Simulation summary

Formula, Case, Theory, Remark, "d(H_ads–Mo_surf), shortest [angstrom]"
atomic hydrogen adsorbed on molybdenum (321) with (CH₃)₃CN preadsorbed at 3.0 per nm², 1.67 nm² surface supercell, rev-vdW-DF2, the layer has a lower arrangement that the search missed; the search may have missed a lower arrangement of the layer, 1.89